clean W(110) vs. a-Si$_3$N$_4$ bearing 4.3 NH$_2$/nm² and 4.3 NH/nm², initial uptake of HfCl4 after the inhibitor HCOOH (100 Pa; a layer with a one-molecule gap in each cell wherever it stays), gas-phase precursor at a pressure of 10 Pa by transition-state theory on r²SCAN+rVV10 (no better than guessing on published processes) (remark: this method missed its lab check on sticking probabilities; first steps on ideal surfaces, not a film's selectivity; one patch of a glass that a learned potential made; the limits are for a further step that takes 1 s or no time; the slab has a lower form; this approach missed its lab check on selectivity; uptake on Si3N4 is rough; uptake on W(110) is rough) => lower bound on log10(r$_{uptake}$ on W(110) / r$_{uptake}$ on Si$_3$N$_4$) at 250 °C -9.7, upper limit of log10 of the uptake rate on W(110) over that on Si$_3$N$_4$ at 250 °C 4.8